Computed values

a (11-20)-oriented trigonal Cd2 Cl1 P1 surface (P3m1, trigonal) (6.4 Å film) was studied in r²SCAN, where its CBM depth below vacuum equals 4.1 eV.
A neutral native Y interstitial (Yᵢ) in tetragonal Ge1 Ti1 Y1 (P4/nmm, tetragonal) (24-atom cell, from the pure elements) was studied in r²SCAN, where its E_f equals 4.1 eV.
The (100) surface of CuBiOTe (P4/nmm) (10.0 Å film) was studied in PBEsol (remark: doubtful), where its density of electronic states g(E) within roughly 0.2 eV on either side of the Fermi level equals 0.092 states/eV per atom.
The (110) surface of HfPdBi (I4mm) (14.3 Å film) was studied in rev-vdW-DF2, where its electron work function equals 4.2 eV.
Within MACE-MPA-0 (machine-learned potential), the (010) surface of BiVN2F2 (Cmmm) (7.5 Å film) is found to have a surface energy σ of 0.0 J m⁻².
A C-on-N substitution (C_N) in wurtzite boron nitride (12.5% C) was studied in r²SCAN, where its calculated widest band gap in the vicinity of the Fermi level equals 4.582 eV and its calculated E_gap (HOMO-LUMO) equals 0.000 eV. Measurements on undoped BN (phase not stated) find a band gap of 6.4 eV (300 K, indirect).
Neutral Sn on the Zr site (Sn_Zr) in monoclinic S4 Sn1 Zr1 (Pc, monoclinic) (24-atom cell, from the pure elements) was studied in PBEsol, where its E_f equals 4.2 eV.
Within PBEsol, a Hf-on-Ti substitution (Hf_Ti) in orthorhombic H2 Ti1 Zr1 (Pmmm, orthorhombic) (1 in 8) is found to have a lattice constant a of 3.044 Å, a lattice parameter b of 3.112 Å, a c-axis lattice parameter of 4.793 Å, a mean distance between the dopant and its 4 nearest neighbours of 1.977 Å and a ΔV/V (per-atom volumes) of 1.358 %.
a (001)-oriented orthorhombic iron monoboride surface (Pnma, orthorhombic) (7.9 Å film) was studied in PBEsol, where its surface energy σ equals 3.3 J m⁻².
orthorhombic Ag2 Cu1 Sn1 (Pmn2₁, orthorhombic) was studied in PET-OMat-S (machine-learned potential) (remark: without LO-TO splitting), where its maximum zone-center phonon frequency (no LO-TO splitting) equals 160 cm-1.
Within rVV10, a 2D form of orthorhombic Br2 Ga1 Ni1 S2 (Pmm2, orthorhombic) (1 layer) (remark: doubtful) is found to have an electron work function of 5.8 eV.
Within PBE, a (110)-oriented monoclinic Ge5 Sn1 surface (C2/m, monoclinic) (7.9 Å film, hydrogen-capped) is found to have a VBM depth below vacuum of 4.8 eV.